First-principles data

HfZrO4 (P21), Na on Zr's site, an ordered alloy / HSE (remark: this charge state isn't settled) / closest sodium–oxygen distance, charge state +1: 2.08 Å / off-center displacement of Na (charge state +1): 0.33 Å / closest sodium–oxygen distance, charge state 0: 2.07 Å / off-center displacement of Na (charge state 0): 0.29 Å / closest sodium–oxygen distance, charge state -1: 2.08 Å / off-center displacement of Na (charge state -1): 0.25 Å
prereaction complex for the ligand exchange TiF₄(g) + Al(C₂H₅)₃(g) → Ti(C₂H₅)F₃(g) + Al(C₂H₅)₂F(g), singlet / PBE0-D3(BJ)//ωB97X-D3(BJ) (remark: not checked against measurements) / enthalpy change from the free reactants at 298 K: -23.7 kJ mol⁻¹
an isolated pair of neutral Ar and Cs atoms, lowest electronic state found, relative to the separate atoms / scalar-relativistic CCSD(T) (remark: not checked against measurements) / potential energy of interaction with the atoms 0.9 Å apart: 276.6 eV / potential energy of interaction with the atoms 1 Å apart: 194.2 eV / potential energy of interaction with the atoms 1.1 Å apart: 137.4 eV / potential energy of interaction with the atoms 1.2 Å apart: 97.12 eV / potential energy of interaction with the atoms 1.3 Å apart: 69.31 eV / potential energy of interaction with the atoms 1.4 Å apart: 50.67 eV
Mo₃Si (Pm-3n, no. 223), V_Mo / GGA-PBEsol (remark: the same calculation in r2SCAN missed its lab check on diffusion in compounds) / E_m: 1.35 eV / Q (formation plus migration), stoichiometric crystal at 300 °C: 3.48 eV
BrF₃ on the (101) face of low-cristobalite SiO₂ bearing 4.9 single silanol groups per nm², coverage 0.61 per nm², intact / HSE06-D3//r2SCAN+rVV10 (remark: the same calculation in r2SCAN+rVV10 missed its lab check) / E_ad (negative values indicate attraction to the surface): -0.83 eV
BH₃ adsorbed on Cl-terminated Si(100)-(2×1) with one Cl per dimer atom, coverage 0.85 per nm², reacted: its B on 2 Si, inserted into a surface bond, and in the surface 1 Si-Si bond opened / ωB97M-V//r2SCAN+rVV10 (remark: not checked against measurements; counts from the monomer, though the vapour can be largely dimers; other products may be lower) / reactive adsorption energy relative to the gas-phase molecule (negative = exothermic): -0.41 eV
beta-Si3N4 (P63/m), Re on Si's site, net spin 2 μB at charge -5 and 1 μB at charge -6 / DD-r2SCAN (remark: an unsure charge correction; such values missed their lab check) / FWHM at 0 K of the luminescence from hole capture by a centre of charge -6: 0.50 eV
B- and P-doped silica glass with B:P:Si = 3:2:14 (simulated as Si₂₈B₆P₄O₇₅), reaction B-O + H2O → B-OH + H-O of one molecule with one B-O bond, at the bond with the lowest transition state found / r2SCAN on r2SCAN+rVV10 geometries (remark: barely checked against measurements; the glass is a bond-switching model; probably about 0.2 eV too low, to judge by coupled cluster on molecules) / activation energy relative to the molecule's lowest-energy state next to the bond: 0.83 eV
gas-phase reaction Hf(CH2tBu)Cl3 → HfCl3 + CH2tBu / ωB97M-V//PBE0-D3(BJ) (remark: not checked against measurements) / bond dissociation enthalpy (BDE) at 298 K: 312.5 kJ mol⁻¹ / reaction free energy at 298 K and 1 bar: 257 kJ mol⁻¹ / reaction free energy at 500 K and 1 bar: 217 kJ mol⁻¹ / reaction free energy at 700 K and 1 bar: 177 kJ mol⁻¹
L12 TiIr₃ (Pm-3m, no. 221), (001) top surface, current in that plane and perpendicular to [100], single crystal with fully diffuse surfaces / r2SCAN + a Boltzmann size-effect model (remark: not checked against measurements; its bulk resistivity comes from a calculation that missed its lab check) / electrical resistivity at T = 295 K for a square cross-section interconnect line with 5 nm width: 30.8 μΩ-cm / electrical resistivity at T = 295 K for a square cross-section interconnect line with 10 nm width: 21.7 μΩ-cm / electrical resistivity at T = 295 K for a square cross-section interconnect line with 20 nm width: 17.1 μΩ-cm
LaPt (Cmcm, no. 63) / RPBE (remark: not checked against measurements) / spin-summed Fermi surface area: 25.8 Å⁻² / average carrier speed at the Fermi level: 6.09 ×10⁵ m/s / g(E_F), electronic density of states per atom at the Fermi level: 0.729 states/(eV atom)
bare TiN(100), reaction C5H4N* + H2 → pyridine + H* at a full inhibitor layer of pyridine (bound by pyridine → C5H4N* + ½ H2; 4.5 per nm²), 1.78 nm² cell, gas at 10 Pa / transition-state theory on rev-vdW-DF2//r2SCAN+rVV10 (remark: r2SCAN+rVV10 missed its lab check on layers' densities and losses) / activation energy of the reaction from the adsorbed state, from the local Arrhenius slope at 250 °C: 0.54 eV / log10 of the surface reaction rate constant relative to the adsorbed state, k in s⁻¹, T = 250 °C: 7.1 / log10 of the backward rate constant (s⁻¹) at 250 °C: 5.4 / k_B T² d ln k_des/dT for the gaseous product at 250 °C: 0.98 eV / 250 °C desorption rate constant of the gaseous product, as log10(k/s⁻¹): 8.1 / log10 γ (γ = reaction probability per collision) at 250 °C: -7.5
chlorine incorporated in place of oxygen in an amorphous oxide of In, Ga and Zn in the atomic ratio 5:1:6, at an O site originally bonded to Ga at 1.84 Å, In at 2.06 Å, In at 2.16 Å / HISS (remark: a learned potential made the glass; not checked against measurements; one site in one model; the ion has left its site, so it's more like an interstitial near a neutral vacancy) / transition level (+1/-1) below E_c: -0.31 eV
the Σ53 (950)[001] symmetric tilt grain boundary in bcc Ta / r²SCAN (remark: this method missed its lab check; may depend on the cell's size) / grain-boundary energy γ_GB: 1.515 J/m^2 / areal excess volume: 0.25 Å
cubic GaAs, O_As-V_Ga, charge 0, spin 1, about Cs symmetry, nucleus: As with 4 Ga at 2.45 to 2.48 Å, 4.11 Å from the atom with the most spin, mean of 2 alike / r2SCAN on HSE06 geometries / arsenic-75 quadrupolar coupling constant C_Q: 15.4 MHz / net unpaired spin inside the atomic Voronoi polyhedron: 0.044 electrons
Si-N bond scission by aqueous H₃PO₄ in Si(NH₂)₂F-NHSiH₃ (a model cluster for Si3N4), no further explicit waters, etchant at 1 mol/L, associative path / DLPNO-CCSD(T)/CBS//B3LYP-D4 plus ωB97M-V/SMD solvation (remark: this method missed its lab check; the change with temperature is unreliable; probably overstates the barrier, as another protonated group would leave first; ωB97M-V's Si-N barriers are far below those from measured etch rates) / decadic logarithm of the Eyring–Polanyi rate per bond in s⁻¹ at 80 °C with etchant at 1 mol dm⁻³: 4.6 / decadic logarithm of the Eyring–Polanyi rate per bond in s⁻¹ at 160 °C with etchant at 1 mol dm⁻³: 6.3
strontium-doped R3m InGaZnO₄ with a dopant concentration of 3.1×10²¹ cm⁻³ (25% of the zinc sites), crystal with Ga and Zn in separate layers, periodic array of neutral dopants, at the undoped r2SCAN lattice, no spin-orbit coupling / r²SCAN (remark: not checked against measurements) / CB group velocity divided by that of the pristine host, corrected for supercell folding and taken at the level one electron per impurity atom would reach: 1 / unfolded conduction-band spectral weight at the Fermi level expected for one electron per dopant: 89 % / Sr contribution to the conduction band at the energy reached by filling it with one electron per dopant: 1.0 % / replaced-atom character of the undoped conduction band at the energy corresponding to a filling of one electron per dopant: 1.9 %
transition state of the gas-phase ligand exchange Si(CH3)3(N(CH3)2) + AlCl3 → SiCl(CH3)2(N(CH3)2) + Al(CH3)Cl2, singlet path / ωB97X-D3(BJ) / Al-C distance (forming bond): 1.98 Å / Mayer bond order of the forming Al-C bond: 0.92
the reaction CH3CH2CH2CH* → CH3CH2CH2C* + H* on Sc/Si-terminated ScSi(010) (axes c < a < b) / rev-vdW-DF2 / length of the breaking C-H bond in the transition state: 1.61 Å / abs(ν_imag) at the TS, rigid slab: 1020 cm⁻¹ / net adsorbate charge at the transition state from Bader analysis: -1.91 e / ZPE(TS) − ZPE(reactant state): -0.13 eV
non-crystalline In–Ga–Zn oxide with [In]:[Ga]:[Zn] = 1:1:4, O atom (bonded to 1 Ga and 3 Zn; 2.85 Å from the defect) at an O vacancy holding one H (charge -1; as H on metal; the missing O was bonded to 1 Ga and 2 Zn; nearest metals Zn at 1.6 Å, Zn at 1.7 Å, Zn at 2.1 Å, Zn at 2.2 Å and Zn at 3.3 Å) / r²SCAN (remark: not checked against measurements; a learned potential made the glass; it may ionize in a larger cell; metals trap two of the electrons, and in HSE06 such forms are almost never as stable as charge +1; includes a lasting rearrangement of the glass; without the cell's charged background, about 0.2 eV higher per unit of positive charge; with the core hole its sign may differ) / initial-state contribution to the O 1s binding energy shift from the average over O atoms in the defect-free film: -0.34 eV / defect-induced initial-state shift in the O 1s binding energy of the same atom: 0.04 eV
polar orthorhombic (Pca21) Hf0.5Zr0.5O2 with Cr on 6.25% of the cation sites and compensating vacancies on 1.56% of the O sites, stress-free, one quasi-random Hf15Zr15Cr2O63 cell / r2SCAN+rVV10 / mean static k value at fixed strain: 22.4 / static dielectric constant along the long a axis at fixed strain: 19.6 / constant-strain static dielectric constant, b-axis component: 23.7 / low-frequency dielectric constant along [001], the polar axis, at constant strain: 23.7
alpha-Al₂O₃, Br_O / r²SCAN / no. of unpaired electrons for defect charge +3: 0.0 / no. of unpaired electrons for defect charge +2: 1 / no. of unpaired electrons for defect charge +1: 0.0 / no. of unpaired electrons for defect charge 0: 1 / m_loc(Br), q = +2, PAW-sphere projection: 0.27 μB
pre-reaction complex for the gas-phase abstraction reaction RhCl₃ + H → RhCl₂ + HCl, doublet / ωB97X-D3(BJ) / additional inter-reactant Rh–H bond distance: 1.48 Å / Mayer bond index of the additional Rh–H bond joining the two reactants: 0.91 / sum of Hirshfeld atomic charges Σq over the fragment from reactant 1: -0.03 e / summed atomic spin populations Σρ_spin of the reactant 1 fragment: 1.02
Mn substitution at W paired with a neighbouring H adatom, free-standing 2D 2H-WSe₂ / HSE (remark: the same atoms are lower as another defect; such values missed their lab check) / double acceptor level (-1/-2) above E_v: 2.38 eV / double acceptor level (-1/-2) below E_c: -0.30 eV / position of the -1/-2 defect transition level relative to E_vac: -3.10 eV
reaction LaO(g) → La(g) + O(g) / r2SCAN-D4//ωB97X-D3(BJ) (remark: not checked against measurements; includes a large, rough spin-orbit shift; an atom's spin-orbit lowering may be too small) / bond strength (BDE, 0 K): 7.77 eV
MoZn6 (Fm-3m) / optB88-vdW//rev-vdW-DF2 (remark: not checked against measurements) / E_form: -0.05 eV per atom
layered hexagonal (held flat) ZnO with Be on 4.17% of the cation sites, stress-free, one quasi-random Zn46Be2O48 cell / r2SCAN+rVV10 / V per cation: 22.09 Å³ / lattice parameter ratio c/a: 1.327
Al(N(CH3)2)2I adsorbed on Al-terminated θ-CuAl2(001) / r2SCAN+rVV10//rev-vdW-DF2 (remark: the same calculation in rev-vdW-DF2 missed its lab check) / adsorption energy, with more negative values meaning stronger binding: -3.10 eV / formation energy referenced to solid Al and gas-phase CH₄, NH₃, HI and H₂: -0.35 eV
ZrO2 (Pca21), Y on Zr's site, with the pure elements as reservoirs / r2SCAN with HSE06 band edges (remark: not checked against measurements) / formation energy for E_F in the middle of the band gap: 0.57 eV / thermodynamically stable charge state at E_F = E_VBM + E_g/2: -1 e
Hf-O bond breaking by aqueous H₂O₂ in the HfF₃-OSi(OH)₃ cluster model of Hf silicate without splitting the etchant's O-O bond, 3 further explicit waters, etchant at 1 mol/L, a path on which the metal first binds the new group / ωB97M-V/SMD//B3LYP-D4 (remark: this method missed its lab check; includes the metal's uptake of water; the metal may hold too few waters; forms with a further bridge, which can be much lower, were left out) / electronic energy of the product complex relative to the isolated reactants: -138.1 kJ mol⁻¹
gas-phase dissociation Si(OH)2(OMe) → Si(OH)(OMe) + OH / B2GP-PLYP-D3(BJ)//ωB97X-D3(BJ) (remark: not checked against measurements) / bond strength (BDE, 0 K): 3.40 eV
ZnInGaO₄ (R3m, no. 160), Fe_Zn, ordered model, charge +2, 4 unpaired electrons, no free-carrier scattering, 1e20 defects/cm³, averaged over directions / r2SCAN + T-matrix and Boltzmann transport (remark: this method missed its lab check on dopants that give free carriers; the defect's scattering is probably a little low; leaves out scattering by the defect's spin or reorientation; the real, disordered material conducts heat much less well) / lattice contribution to the thermal conductivity at 200 K: 33.8 W m-1 K-1 / lattice contribution to the thermal conductivity at 400 K: 15.2 W m-1 K-1 / lattice contribution to the thermal conductivity at 600 K: 9.92 W m-1 K-1